Simulation summary

crystal & system & functional & remark & result \\
\hline
gaseous NEt3 & name: triethylamine & r2SCAN-D4//ωB97X-D3(BJ) & this method's mean absolute error is over its lab check's limit & vertical ionization energy 7.70 eV \\
gaseous HfCl2(NH2) & name: amidodichlorohafnium & B2GP-PLYP-D3(BJ)//ωB97X-D3(BJ) & not checked against measurements & vertical ionization energy 7.28 eV; adiabatic ionization energy 7.08 eV; vertical electron affinity 0.86 eV; adiabatic electron affinity 0.98 eV; anion vertical detachment energy 1.19 eV \\
gaseous InMe2F & name: fluorodimethylindium & PBE0-D3(BJ)//ωB97X-D3(BJ) & not checked against measurements & vertical ionization energy 9.75 eV; adiabatic ionization energy 8.96 eV; adiabatic electron affinity 0.64 eV; anion vertical detachment energy 1.51 eV \\
gaseous IrOCl & name: chlorooxoiridium & CCSD(T)//ωB97X-D3(BJ) & not checked against measurements; spin-contaminated & vertical ionization energy 10.13 eV; adiabatic ionization energy 10.15 eV; vertical electron affinity 2.27 eV \\
gaseous TeO & name: tellurium monoxide & ωB97M-V//ωB97X-D3(BJ) & not checked against measurements & vertical ionization energy 9.35 eV; adiabatic ionization energy 9.33 eV; vertical electron affinity 1.63 eV; anion vertical detachment energy 1.81 eV \\
gaseous TaCl5(OH2) & name: aquapentachlorotantalum & ωB97M-V//ωB97X-D3(BJ) & not checked against measurements & vertical ionization energy 10.80 eV; adiabatic ionization energy 9.83 eV; vertical electron affinity 2.21 eV; adiabatic electron affinity 2.57 eV; anion vertical detachment energy 2.96 eV \\
gaseous Zn(CH2tBu)Cl & name: chloro(neopentyl)zinc & ωB97M-V//ωB97X-D3(BJ) & - & vertical ionization energy 9.97 eV \\
gaseous SiHCl3 & name: trichlorosilane (TCS) & CCSD(T)//ωB97X-D3(BJ) & - & vertical ionization energy 11.99 eV; adiabatic ionization energy 11.44 eV; adiabatic electron affinity 0.37 eV \\
gaseous ZnMe(vinyl) & name: methyl(vinyl)zinc & ωB97M-V//ωB97X-D3(BJ) & not checked against measurements & vertical ionization energy 9.54 eV; adiabatic ionization energy 8.95 eV \\
gaseous TiCl3(NSi2H6) & name: trichloro(disilylamido)titanium & ωB97M-V//ωB97X-D3(BJ) & not checked against measurements & vertical ionization energy 10.29 eV; vertical electron affinity 2.03 eV; adiabatic electron affinity 2.75 eV; anion vertical detachment energy 3.29 eV \\
gaseous Co(OMe)2 & name: dimethoxocobalt & CCSD(T)//ωB97X-D3(BJ) & not checked against measurements; an electronic state is unsure & vertical ionization energy 8.90 eV \\
gaseous HfF4(CO) & name: carbonyltetrafluorohafnium & B2GP-PLYP-D3(BJ)//ωB97X-D3(BJ) & not checked against measurements & vertical ionization energy 14.10 eV; adiabatic electron affinity 1.11 eV; anion vertical detachment energy 2.38 eV \\